Computed values

Nb₅Sb₄ [I4/m], (110)-oriented surface / PBEsol / workfunction: 4.19 eV
InGaTe₃ [Cc] / an optimally tuned hybrid (PBE-based) / tuned amount of Fock exchange in the short range: 30.7 % / position variance ⟨r²⟩ − ⟨r⟩² of the tuning Wannier function: 3.20 Å²
Ag2GeTeO6 [R3] / r2SCAN / magnetization M: 0.00 μ_B/atom
monoclinic nitrogen tetroxide, (201̄)-oriented surface / r2SCAN+rVV10 / surface formation energy: 0.15 J m⁻²
GdCuO₃ [R3̄c] / r2SCAN+U / modulus of rigidity (G): 75 GPa / Young's modulus E: 198 GPa
Ag₂HgO₂ [P4₃2₁2] / HSE06, with r2SCAN's spin-orbit correction / calculated photodiode band gap: 1.45 eV
CuInSiTe4 [I-4] / Boltzmann equation in r2SCAN / wave-like tunneling fraction of the lattice thermal conductivity at 300 K from the Boltzmann transport equation with r2SCAN: 1.07 % / κL anisotropy (max/min) at 300 K from the r²SCAN phonon BTE: 1.46 / lattice thermal conductivity along the least conductive direction at 300 K (BTE, r2SCAN): 3.63 W/(m·K) / mean relative phonon linewidth at 300 K (BTE, r2SCAN): 1.22 % / r²SCAN-calculated mean κph at 300 K: 4.19 W/(m·K)
CaTaN₂ [R3̄m] / Eliashberg theory (on r2SCAN's linear response, with PBEsol's spin-orbit correction) / Sommerfeld constant from r2SCAN with any spin-orbit coupling correction included: 6.50 mJ/(mol K²) / anisotropic Eliashberg Tc with the r2SCAN functional (incl. SOC correction, if any): 16.7 K / electron-phonon coupling constant: 1.25 / Tc (iso. Eliashberg, r2SCAN, incl. any SOC correction): 16.4 K / relative spread of the superconducting gap over the Fermi surface (r2SCAN, with any SOC correction): 26 % / intrinsic London penetration depth from r²SCAN, with any correction for spin-orbit coupling: 56 nm
BiInTeO₆ [P3̄1c] / r2SCAN / magnetization M: 0.00 μ_B/atom
Bi3TeS2 [P-3m1], (0001) surface / r2SCAN+rVV10 / workfunction: 5.27 eV
Mn₃CoSi [P2₁3] / r2SCAN / modulus of rigidity (G): 87 GPa / Young's modulus E: 214 GPa
SrSb [P-62m], temperature: 300, mass of: Sb, mass: 67.7 / Boltzmann equation in r2SCAN, with Sb's mass set to 67.7 / r²SCAN BTE mode-averaged phonon linewidth normalized by frequency at 300 K with mass substitution on one element: 1.57 % / wave-like tunneling fraction of the lattice thermal conductivity at 300 K from the Boltzmann transport equation in r2SCAN with the mass of one element altered: 6.49 % / relative weight of four-phonon processes in the scattering of heat-conducting phonons at 300 K after changing the mass of one atomic species (r2SCAN Boltzmann transport): 6.9 % / κ-weighted median phonon MFP at 300 K with mass substitution on one element (Boltzmann transport, r2SCAN meta-GGA): 24.2 nm